Relaxed structures from a DFT study of the reaction Si-H* + VOCl3 → Si-VOCl2* + HCl (ligand exchange on a hydrogen-ended surface) on Si(100)-(2×1), with one H on each dimer atom

They can include metastable forms and reference structures, such as a clean host or a free molecule. Learned potentials proposed many of the starting structures, and made any amorphous part.

A slab (Cl3H24OSi56V), relaxed in r2SCAN+rVV10 with the first 32 atoms held:
85
Lattice="10.8715 0 0 0 10.8715 0 0 0 27.5" pbc="T T F"
H 0.806 0.806 6.005
H 6.239 0.804 6
H 1.912 1.912 6.005
H 7.35 1.914 6
H 3.524 3.524 6.005
H 8.957 3.522 6
H 4.63 4.63 6.005
H 10.068 4.632 6
H 0.804 6.239 6
H 6.242 6.242 6.005
H 7.348 7.348 6.005
H 1.914 7.35 6
H 3.522 8.957 6
H 8.959 8.959 6.005
H 4.632 10.068 6
H 10.066 10.066 6.005
Si 0 0 6.928
Si 5.436 0 6.928
Si 2.718 2.718 6.928
Si 8.154 2.718 6.928
Si 0 5.436 6.928
Si 5.436 5.436 6.928
Si 2.718 8.154 6.928
Si 8.154 8.154 6.928
Si 4.077 1.359 8.287
Si 9.513 1.359 8.287
Si 1.359 4.077 8.287
Si 6.795 4.077 8.287
Si 4.077 6.795 8.287
Si 9.513 6.795 8.287
Si 1.359 9.513 8.287
Si 6.795 9.513 8.287
Si 8.129 0.023 9.645
Si 5.459 2.693 9.645
Si 10.848 2.741 9.643
Si 8.176 5.413 9.643
Si 2.695 5.458 9.644
Si 0.022 8.131 9.644
Si 5.413 8.178 9.643
Si 2.743 10.849 9.643
Si 1.361 1.36 10.916
Si 4.076 4.074 10.919
Si 6.796 6.797 10.916
Si 9.51 9.512 10.919
Si 6.793 1.357 11.088
Si 9.508 4.073 11.081
Si 1.358 6.794 11.082
Si 4.084 9.519 11.084
Si 0.002 0.001 12.229
Si 2.72 2.714 12.237
Si 5.437 5.436 12.229
Si 8.149 8.156 12.238
Si 5.438 0.002 12.5
Si 8.151 2.715 12.489
Si 10.867 5.431 12.477
Si 2.723 8.159 12.474
Si 9.593 1.28 13.726
Si 3.999 1.437 13.742
Si 1.427 3.999 13.719
Si 6.716 4.155 13.728
Si 4.155 6.726 13.712
Si 9.435 6.863 13.719
Si 6.872 9.435 13.743
Si 1.291 9.59 13.714
Si 0.506 2.21 14.948
Si 4.906 3.253 14.937
Si 3.207 4.949 14.928
Si 7.646 5.942 14.948
Si 5.94 7.641 14.949
Si 10.385 8.643 14.928
Si 8.69 10.343 14.935
Si 2.207 0.504 14.95
H 2.565 0.113 16.344
H 0.125 2.59 16.341
H 5.256 2.938 16.349
H 2.835 5.327 16.324
H 8.026 5.561 16.341
H 5.544 7.997 16.342
H 10.761 8.271 16.325
H 8.378 10.698 16.347
O 5.587 0.141 16.447
V 5.894 0.41 17.959
Cl 7.371 1.949 18.149
Cl 6.595 9.462 18.833
Cl 4.074 1.01 18.903

A slab (Cl3H24OSi56V), relaxed in r2SCAN+rVV10 with the first 32 atoms held:
85
Lattice="10.8715 0 0 0 10.8715 0 0 0 27.5" pbc="T T F"
H 0.806 0.806 6.005
H 6.239 0.804 6
H 1.912 1.912 6.005
H 7.35 1.914 6
H 3.524 3.524 6.005
H 8.957 3.522 6
H 4.63 4.63 6.005
H 10.068 4.632 6
H 0.804 6.239 6
H 6.242 6.242 6.005
H 7.348 7.348 6.005
H 1.914 7.35 6
H 3.522 8.957 6
H 8.959 8.959 6.005
H 4.632 10.068 6
H 10.066 10.066 6.005
Si 0 0 6.928
Si 5.436 0 6.928
Si 2.718 2.718 6.928
Si 8.154 2.718 6.928
Si 0 5.436 6.928
Si 5.436 5.436 6.928
Si 2.718 8.154 6.928
Si 8.154 8.154 6.928
Si 4.077 1.359 8.287
Si 9.513 1.359 8.287
Si 1.359 4.077 8.287
Si 6.795 4.077 8.287
Si 4.077 6.795 8.287
Si 9.513 6.795 8.287
Si 1.359 9.513 8.287
Si 6.795 9.513 8.287
Si 8.129 0.025 9.645
Si 5.461 2.693 9.645
Si 10.847 2.74 9.642
Si 8.176 5.412 9.643
Si 2.697 5.457 9.643
Si 0.022 8.132 9.644
Si 5.414 8.178 9.642
Si 2.742 10.849 9.643
Si 1.358 1.359 10.916
Si 4.079 4.074 10.919
Si 6.795 6.795 10.916
Si 9.51 9.515 10.92
Si 6.795 1.359 11.09
Si 9.505 4.069 11.082
Si 1.359 6.794 11.079
Si 4.085 9.52 11.082
Si 10.87 0.004 12.234
Si 2.719 2.714 12.232
Si 5.44 5.434 12.232
Si 8.15 8.155 12.234
Si 5.44 0.003 12.498
Si 8.151 2.713 12.498
Si 10.866 5.429 12.469
Si 2.725 8.159 12.469
Si 9.59 1.28 13.743
Si 3.999 1.437 13.738
Si 1.426 4 13.709
Si 6.716 4.155 13.738
Si 4.154 6.728 13.71
Si 9.437 6.86 13.709
Si 6.874 9.435 13.742
Si 1.293 9.588 13.71
Si 2.206 0.503 14.944
Si 0.515 2.214 14.946
Si 4.893 3.261 14.932
Si 3.198 4.956 14.92
Si 7.65 5.949 14.944
Si 5.94 7.639 14.945
Si 10.393 8.632 14.921
Si 8.698 10.327 14.94
H 2.558 0.116 16.341
H 0.166 2.6 16.344
H 2.826 5.327 16.318
H 8.038 5.598 16.342
H 5.554 7.989 16.343
H 10.767 8.258 16.318
H 5.209 2.945 16.351
H 8.383 10.641 16.359
Cl 8.058 2.635 17.149
Cl 5.519 0.099 17.153
V 6.721 1.436 18.326
O 7.589 0.568 19.283
Cl 5.473 2.687 19.529

A slab (Cl3H24OSi56V), relaxed in r2SCAN+rVV10 with the first 32 atoms held:
85
Lattice="10.8715 0 0 0 10.8715 0 0 0 27.5" pbc="T T F"
H 0.806 0.806 6.005
H 6.239 0.804 6
H 1.912 1.912 6.005
H 7.35 1.914 6
H 3.524 3.524 6.005
H 8.957 3.522 6
H 4.63 4.63 6.005
H 10.068 4.632 6
H 0.804 6.239 6
H 6.242 6.242 6.005
H 7.348 7.348 6.005
H 1.914 7.35 6
H 3.522 8.957 6
H 8.959 8.959 6.005
H 4.632 10.068 6
H 10.066 10.066 6.005
Si 0 0 6.928
Si 5.436 0 6.928
Si 2.718 2.718 6.928
Si 8.154 2.718 6.928
Si 0 5.436 6.928
Si 5.436 5.436 6.928
Si 2.718 8.154 6.928
Si 8.154 8.154 6.928
Si 4.077 1.359 8.287
Si 9.513 1.359 8.287
Si 1.359 4.077 8.287
Si 6.795 4.077 8.287
Si 4.077 6.795 8.287
Si 9.513 6.795 8.287
Si 1.359 9.513 8.287
Si 6.795 9.513 8.287
Si 8.132 0.024 9.644
Si 5.463 2.694 9.641
Si 10.848 2.74 9.645
Si 8.178 5.409 9.642
Si 2.695 5.46 9.643
Si 0.023 8.134 9.644
Si 5.411 8.177 9.644
Si 2.737 10.849 9.644
Si 1.354 1.356 10.923
Si 4.082 4.077 10.911
Si 6.794 6.789 10.912
Si 9.515 9.518 10.922
Si 6.798 1.361 11.085
Si 9.511 4.074 11.086
Si 1.359 6.799 11.083
Si 4.072 9.512 11.083
Si 2.727 2.715 12.221
Si 5.436 5.435 12.234
Si 8.158 8.145 12.221
Si 10.864 0.007 12.253
Si 5.433 0.001 12.477
Si 8.155 2.717 12.495
Si 0 5.438 12.479
Si 2.713 8.157 12.49
Si 4.001 1.434 13.723
Si 1.444 4.001 13.701
Si 6.717 4.154 13.73
Si 4.151 6.718 13.724
Si 9.438 6.871 13.724
Si 6.867 9.427 13.698
Si 1.279 9.593 13.74
Si 9.584 1.29 13.76
Si 0.528 2.228 14.942
Si 4.925 3.224 14.945
Si 3.221 4.927 14.938
Si 7.645 5.948 14.941
Si 5.942 7.65 14.935
Si 8.642 10.346 14.935
Si 2.216 0.512 14.953
Si 10.359 8.658 14.955
H 2.608 0.138 16.343
H 0.208 2.688 16.321
H 5.295 2.845 16.341
H 2.831 5.3 16.33
H 8.022 5.581 16.339
H 5.568 8.039 16.328
H 8.181 10.667 16.314
H 10.725 8.275 16.351
Cl 8.317 2.634 17.543
O 10.436 0.467 17.691
V 9.474 1.223 18.663
Cl 8.213 10.664 19.626
Cl 10.664 2.238 20.117

A slab (Cl3H24OSi56V), relaxed in r2SCAN+rVV10 with the first 32 atoms held:
85
Lattice="10.8715 0 0 0 10.8715 0 0 0 27.5" pbc="T T F"
H 0.806 0.806 6.006
H 6.239 0.804 6
H 1.912 1.912 6.006
H 7.35 1.914 6
H 3.524 3.524 6.006
H 8.957 3.522 6
H 4.63 4.63 6.006
H 10.068 4.632 6
H 0.804 6.239 6
H 6.242 6.242 6.006
H 7.348 7.348 6.006
H 1.914 7.35 6
H 3.522 8.957 6
H 8.959 8.959 6.006
H 4.632 10.068 6
H 10.066 10.066 6.006
Si 0 0 6.928
Si 5.436 0 6.928
Si 2.718 2.718 6.928
Si 8.154 2.718 6.928
Si 0 5.436 6.928
Si 5.436 5.436 6.928
Si 2.718 8.154 6.928
Si 8.154 8.154 6.928
Si 4.077 1.359 8.287
Si 9.513 1.359 8.287
Si 1.359 4.077 8.287
Si 6.795 4.077 8.287
Si 4.077 6.795 8.287
Si 9.513 6.795 8.287
Si 1.359 9.513 8.287
Si 6.795 9.513 8.287
Si 8.129 0.024 9.645
Si 5.459 2.694 9.645
Si 10.849 2.741 9.643
Si 8.177 5.413 9.643
Si 2.695 5.458 9.644
Si 0.022 8.131 9.644
Si 5.413 8.179 9.643
Si 2.743 10.849 9.643
Si 1.361 1.36 10.916
Si 4.076 4.075 10.919
Si 6.796 6.797 10.916
Si 9.511 9.512 10.919
Si 6.793 1.357 11.089
Si 9.508 4.073 11.082
Si 1.359 6.795 11.082
Si 4.084 9.52 11.084
Si 0.001 0.002 12.229
Si 2.72 2.714 12.238
Si 5.437 5.437 12.229
Si 8.15 8.156 12.238
Si 5.438 0.003 12.501
Si 8.151 2.715 12.49
Si 10.867 5.431 12.478
Si 2.723 8.159 12.475
Si 9.592 1.28 13.727
Si 4 1.437 13.742
Si 1.428 3.999 13.719
Si 6.716 4.156 13.727
Si 4.155 6.726 13.713
Si 9.435 6.863 13.719
Si 6.873 9.436 13.742
Si 1.291 9.591 13.713
Si 2.206 0.504 14.949
Si 0.506 2.21 14.947
Si 4.907 3.253 14.937
Si 3.208 4.949 14.928
Si 7.646 5.942 14.947
Si 5.94 7.642 14.949
Si 10.385 8.644 14.928
Si 8.689 10.343 14.936
H 2.564 0.111 16.343
H 0.126 2.59 16.341
H 5.26 2.939 16.349
H 2.835 5.327 16.324
H 8.026 5.562 16.341
H 5.546 7.999 16.342
H 10.762 8.271 16.324
H 8.375 10.696 16.348
O 5.577 0.139 16.447
V 5.861 0.417 17.962
Cl 7.364 1.93 18.163
Cl 4.037 1.056 18.874
Cl 6.516 9.465 18.863

A slab (Cl2H23OSi56V), relaxed in r2SCAN+rVV10 with the first 32 atoms held:
83
Lattice="10.8715 0 0 0 10.8715 0 0 0 27.5" pbc="T T F"
H 0.806 0.806 6.005
H 6.239 0.804 6
H 1.912 1.912 6.005
H 7.35 1.914 6
H 3.524 3.524 6.005
H 8.957 3.522 6
H 4.63 4.63 6.005
H 10.068 4.632 6
H 0.804 6.239 6
H 6.242 6.242 6.005
H 7.348 7.348 6.005
H 1.914 7.35 6
H 3.522 8.957 6
H 8.959 8.959 6.005
H 4.632 10.068 6
H 10.066 10.066 6.005
Si 0 0 6.928
Si 5.436 0 6.928
Si 2.718 2.718 6.928
Si 8.154 2.718 6.928
Si 0 5.436 6.928
Si 5.436 5.436 6.928
Si 2.718 8.154 6.928
Si 8.154 8.154 6.928
Si 4.077 1.359 8.287
Si 9.513 1.359 8.287
Si 1.359 4.077 8.287
Si 6.795 4.077 8.287
Si 4.077 6.795 8.287
Si 9.513 6.795 8.287
Si 1.359 9.513 8.287
Si 6.795 9.513 8.287
Si 8.129 0.024 9.644
Si 5.458 2.695 9.642
Si 10.847 2.742 9.645
Si 8.176 5.414 9.644
Si 2.695 5.459 9.645
Si 0.023 8.129 9.642
Si 5.412 8.177 9.647
Si 2.745 10.847 9.638
Si 1.371 1.362 10.908
Si 4.079 4.076 10.919
Si 6.792 6.793 10.922
Si 9.514 9.512 10.914
Si 6.792 1.36 11.084
Si 9.507 4.078 11.086
Si 1.357 6.795 11.085
Si 4.073 9.513 11.086
Si 2.72 2.719 12.234
Si 5.442 5.426 12.239
Si 8.158 8.155 12.236
Si 0.018 10.866 12.214
Si 5.424 0.011 12.488
Si 8.143 2.721 12.487
Si 10.867 5.437 12.484
Si 2.714 8.154 12.489
Si 9.607 1.285 13.681
Si 3.992 1.441 13.74
Si 1.43 4 13.718
Si 6.711 4.144 13.749
Si 4.151 6.714 13.717
Si 9.428 6.866 13.733
Si 6.846 9.431 13.718
Si 1.28 9.593 13.732
Si 0.498 2.214 14.939
Si 3.213 4.933 14.94
Si 5.937 7.636 14.948
Si 8.671 10.374 14.894
Si 2.202 0.512 14.957
Si 4.912 3.231 14.967
Si 7.643 5.936 14.957
Si 10.362 8.652 14.953
H 0.1 2.602 16.322
H 2.826 5.323 16.329
H 5.538 8.005 16.335
H 2.576 0.132 16.351
H 5.246 2.869 16.372
H 8.025 5.572 16.352
H 10.726 8.295 16.354
O 7.837 2.02 16.455
V 8.003 0.568 17.03
Cl 6.112 10.613 17.632
Cl 9.728 0.354 18.29

A slab (Cl2H23OSi56V), relaxed in r2SCAN+rVV10 with the first 32 atoms held:
83
Lattice="10.8715 0 0 0 10.8715 0 0 0 27.5" pbc="T T F"
H 0.806 0.806 6.005
H 6.239 0.804 6
H 1.912 1.912 6.005
H 7.35 1.914 6
H 3.524 3.524 6.005
H 8.957 3.522 6
H 4.63 4.63 6.005
H 10.068 4.632 6
H 0.804 6.239 6
H 6.242 6.242 6.005
H 7.348 7.348 6.005
H 1.914 7.35 6
H 3.522 8.957 6
H 8.959 8.959 6.005
H 4.632 10.068 6
H 10.066 10.066 6.005
Si 0 0 6.928
Si 5.436 0 6.928
Si 2.718 2.718 6.928
Si 8.154 2.718 6.928
Si 0 5.436 6.928
Si 5.436 5.436 6.928
Si 2.718 8.154 6.928
Si 8.154 8.154 6.928
Si 4.077 1.359 8.287
Si 9.513 1.359 8.287
Si 1.359 4.077 8.287
Si 6.795 4.077 8.287
Si 4.077 6.795 8.287
Si 9.513 6.795 8.287
Si 1.359 9.513 8.287
Si 6.795 9.513 8.287
Si 8.129 0.024 9.645
Si 5.459 2.694 9.645
Si 10.848 2.742 9.643
Si 8.178 5.408 9.641
Si 2.695 5.458 9.644
Si 0.022 8.132 9.644
Si 5.414 8.179 9.641
Si 2.741 10.85 9.643
Si 1.361 1.364 10.918
Si 4.075 4.074 10.919
Si 6.793 6.79 10.908
Si 9.512 9.514 10.92
Si 6.795 1.359 11.089
Si 9.51 4.073 11.085
Si 1.357 6.795 11.083
Si 4.083 9.52 11.081
Si 10.87 0.006 12.233
Si 2.721 2.714 12.24
Si 5.435 5.438 12.227
Si 8.156 8.142 12.225
Si 5.435 0.007 12.496
Si 8.147 2.719 12.495
Si 10.869 5.431 12.483
Si 2.724 8.159 12.471
Si 9.598 1.295 13.738
Si 4.004 1.444 13.748
Si 1.429 3.996 13.723
Si 6.714 4.164 13.728
Si 4.15 6.724 13.712
Si 9.43 6.862 13.725
Si 6.863 9.414 13.712
Si 1.301 9.605 13.709
Si 4.915 3.258 14.947
Si 3.208 4.947 14.931
Si 5.932 7.639 14.949
Si 10.408 8.639 14.92
Si 8.675 10.335 14.904
Si 2.215 0.509 14.961
Si 0.512 2.214 14.969
Si 7.642 5.944 14.958
H 2.587 0.111 16.349
H 2.833 5.332 16.323
H 8.022 5.556 16.347
H 5.538 8.034 16.332
H 10.804 8.277 16.308
H 0.133 2.606 16.356
H 5.28 2.939 16.353
V 8.102 10.471 17.294
Cl 6.135 0.463 17.36
O 9.22 0.587 17.769
Cl 8.307 8.492 18.125

A slab (Cl2H23OSi56V), relaxed in r2SCAN+rVV10 with the first 32 atoms held:
83
Lattice="10.8715 0 0 0 10.8715 0 0 0 27.5" pbc="T T F"
H 0.806 0.806 6.006
H 6.239 0.804 6
H 1.912 1.912 6.006
H 7.35 1.914 6
H 3.524 3.524 6.006
H 8.957 3.522 6
H 4.63 4.63 6.006
H 10.068 4.632 6
H 0.804 6.239 6
H 6.242 6.242 6.006
H 7.348 7.348 6.006
H 1.914 7.35 6
H 3.522 8.957 6
H 8.959 8.959 6.006
H 4.632 10.068 6
H 10.066 10.066 6.006
Si 0 0 6.928
Si 5.436 0 6.928
Si 2.718 2.718 6.928
Si 8.154 2.718 6.928
Si 0 5.436 6.928
Si 5.436 5.436 6.928
Si 2.718 8.154 6.928
Si 8.154 8.154 6.928
Si 4.077 1.359 8.287
Si 9.513 1.359 8.287
Si 1.359 4.077 8.287
Si 6.795 4.077 8.287
Si 4.077 6.795 8.287
Si 9.513 6.795 8.287
Si 1.359 9.513 8.287
Si 6.795 9.513 8.287
Si 8.129 0.024 9.646
Si 5.459 2.693 9.644
Si 10.849 2.74 9.643
Si 8.179 5.41 9.639
Si 2.694 5.458 9.644
Si 0.022 8.133 9.644
Si 5.413 8.18 9.642
Si 2.741 10.85 9.645
Si 1.359 1.361 10.922
Si 4.075 4.072 10.916
Si 6.792 6.79 10.907
Si 9.511 9.514 10.922
Si 6.793 1.358 11.089
Si 9.511 4.074 11.081
Si 1.358 6.797 11.083
Si 4.083 9.52 11.085
Si 10.867 0.003 12.241
Si 2.725 2.712 12.239
Si 5.434 5.435 12.223
Si 8.158 8.138 12.225
Si 5.437 0.008 12.502
Si 8.144 2.725 12.488
Si 10.87 5.43 12.478
Si 2.723 8.161 12.473
Si 9.588 1.306 13.735
Si 1.434 4 13.715
Si 6.713 4.165 13.725
Si 4.154 6.724 13.706
Si 9.432 6.857 13.723
Si 6.863 9.408 13.715
Si 1.298 9.597 13.719
Si 4.003 1.444 13.754
Si 4.917 3.259 14.949
Si 3.211 4.95 14.928
Si 10.397 8.635 14.923
Si 8.695 10.332 14.897
Si 2.208 0.51 14.961
Si 0.513 2.221 14.955
Si 7.644 5.942 14.956
Si 5.932 7.632 14.952
H 0.141 2.621 16.342
H 2.832 5.337 16.319
H 8.025 5.554 16.345
H 5.518 8.007 16.331
H 10.76 8.281 16.324
H 2.568 0.122 16.355
H 5.287 2.945 16.355
Cl 5.832 0.237 17.154
V 7.887 10.46 17.219
O 8.016 8.925 17.51
Cl 9.354 0.763 18.255

A slab (Cl2H23OSi56V), relaxed in r2SCAN+rVV10 with the first 32 atoms held:
83
Lattice="10.8715 0 0 0 10.8715 0 0 0 27.5" pbc="T T F"
H 0.806 0.806 6.005
H 6.239 0.804 6
H 1.912 1.912 6.005
H 7.35 1.914 6
H 3.524 3.524 6.005
H 8.957 3.522 6
H 4.63 4.63 6.005
H 10.068 4.632 6
H 0.804 6.239 6
H 6.242 6.242 6.005
H 7.348 7.348 6.005
H 1.914 7.35 6
H 3.522 8.957 6
H 8.959 8.959 6.005
H 4.632 10.068 6
H 10.066 10.066 6.005
Si 0 0 6.928
Si 5.436 0 6.928
Si 2.718 2.718 6.928
Si 8.154 2.718 6.928
Si 0 5.436 6.928
Si 5.436 5.436 6.928
Si 2.718 8.154 6.928
Si 8.154 8.154 6.928
Si 4.077 1.359 8.287
Si 9.513 1.359 8.287
Si 1.359 4.077 8.287
Si 6.795 4.077 8.287
Si 4.077 6.795 8.287
Si 9.513 6.795 8.287
Si 1.359 9.513 8.287
Si 6.795 9.513 8.287
Si 8.129 0.024 9.644
Si 5.458 2.695 9.642
Si 10.847 2.742 9.645
Si 8.176 5.414 9.644
Si 2.695 5.459 9.645
Si 0.023 8.129 9.642
Si 5.412 8.177 9.647
Si 2.745 10.847 9.638
Si 1.371 1.362 10.908
Si 4.08 4.076 10.919
Si 6.792 6.793 10.923
Si 9.514 9.512 10.914
Si 6.792 1.36 11.084
Si 9.507 4.077 11.085
Si 1.356 6.795 11.085
Si 4.073 9.513 11.086
Si 2.721 2.718 12.234
Si 5.442 5.426 12.24
Si 8.158 8.155 12.236
Si 0.018 10.866 12.214
Si 5.424 0.011 12.487
Si 8.143 2.721 12.488
Si 10.867 5.436 12.484
Si 2.714 8.154 12.488
Si 9.607 1.286 13.681
Si 3.993 1.441 13.741
Si 1.43 4 13.718
Si 4.15 6.713 13.716
Si 9.428 6.866 13.733
Si 6.846 9.431 13.718
Si 1.28 9.594 13.732
Si 6.711 4.144 13.75
Si 0.499 2.214 14.939
Si 3.213 4.933 14.94
Si 5.935 7.636 14.947
Si 8.671 10.374 14.894
Si 2.202 0.512 14.957
Si 4.912 3.23 14.968
Si 7.643 5.937 14.958
Si 10.362 8.652 14.952
H 0.1 2.604 16.321
H 2.826 5.323 16.328
H 5.536 8.005 16.334
H 2.577 0.131 16.351
H 5.247 2.867 16.372
H 8.024 5.576 16.354
H 10.726 8.295 16.353
O 7.83 2.015 16.468
V 8.016 0.563 17.037
Cl 6.141 10.587 17.658
Cl 9.759 0.362 18.276
